Simulation summary

[DFT (PBE)] sulfur (S) (P3121, no. 152): magnetic moment per atom = 0.00 μB per atom
[r2SCAN meta-GGA] gadolinium oxyfluoride (GdOF) (P-62m, no. 189): mean atomic volume = 12.7 Å3/atom